{"compound": "CrPO5", "space_group": "#85", "system": "2D sheet, 1 layer", "method": "HISS", "electron affinity [eV]": 5.2}
{"compound": "CsIBr2(10-10) slab", "space_group": "#166", "system": "11.1 Å film", "method": "HSE06", "electron affinity [eV]": 3.6}
{"compound": "CaAl2Te4(100) slab", "space_group": "#97", "system": "12.0 Å film", "method": "HSE06", "electron affinity [eV]": 3.7}
{"compound": "Cs2PoCl2Br4(101) slab", "space_group": "#139", "system": "6.3 Å film", "method": "SCAN+rVV10", "electron affinity [eV]": 3.5}
{"compound": "ZnTiO3(100) slab", "space_group": "#2", "system": "9.9 Å film", "method": "r2SCAN", "electron affinity [eV]": 3.2}
{"compound": "Ge5Si", "space_group": "P21/m", "system": "(100) surface, 13.8 Å film, hydrogen-capped", "method": "MS1", "electron affinity [eV]": 3.5}
{"compound": "Rb3NiO2", "system": "(100) film, about 9 Å thick, with K for the outermost Rb", "method": "HSE06", "electron affinity [eV]": 1.3}
{"compound": "BaZrO3", "space_group": "R-3c", "system": "(11-20) surface, 8.9 Å film", "method": "HSE06", "electron affinity [eV]": 1.8}
{"compound": "WTe2", "system": "2D sheet", "method": "revTPSS", "electron affinity [eV]": 3.8}
{"compound": "Na2Li2PbSb2", "system": "(10-11) film, about 8 Å thick (on the ordered crystal's own axes), with In for the outermost Li", "method": "PBEsol", "electron affinity [eV]": 3.7}
{"compound": "Sb3AsS6", "system": "neutral As vacancy (V_As) in a sheet, 40-atom cell", "method": "HSE06", "remark": "doubtful", "electron affinity [eV]": 5.3}
{"compound": "Lu2ZrO5(001) slab", "space_group": "#63", "system": "10.7 Å film", "method": "HSE06", "electron affinity [eV]": 1.1}